Calculated properties

An erbium substitutional on zirconium in tetragonal zirconium(IV) oxide was studied in r2SCAN meta-GGA (remark: this charge state isn't settled), where its nearest-neighbor Er-O distance (charge state +1) equals 2.15 Å and its Er dopant offset from the lattice site at q = +1 equals 0.09 Å.

Within r2SCAN meta-GGA, an erbium substitutional on indium in rhombohedral IGZO (ZnInGaO₄) (space group R3m) is found to have a nearest-neighbor Er-O distance (charge state 0) of 2.23 Å and an Er dopant offset from the lattice site at q = 0 of 0.18 Å.